Q: What does r2SCAN give for La2AgSb2O (#12)?
A: The density of states within about 0.4 eV of the Fermi level is 0.139 states/eV per atom.

Q: What does r2SCAN give for AgCd2GaO4 (#42)?
A: The density of states within about 0.4 eV of the Fermi level is 0.245 states/eV per atom.

Q: What does PBEsol give for TaV3B4 (#8) (Imm2 ordering)?
A: The density of states within about 0.4 eV of the Fermi level is 0.311 states/eV per atom and the energy relative to the Cm order is -3.152 meV/atom.

Task: estimate the WC result for Ti7CoCu8 (#25) (+1.5% [001] uniaxial strain).
Answer: density of states within about 0.4 eV of the Fermi level 0.681 states/eV per atom